CsSrBi intermetallic in P4/nmm, at 1 GPa / r2SCAN meta-GGA / me* 0.20 mₑ
Cu2InAlS2Se2 in P1 / DFT (PBEsol) / me* 0.10 mₑ
CH3F2NOS in P-1, at 0.5 GPa / rVV10 / me* 1.27 mₑ
MgGeIn2Sb2O8 in Cm, on the lattice of MgGeAl2In2O8 / r2SCAN meta-GGA / me* 1.50 mₑ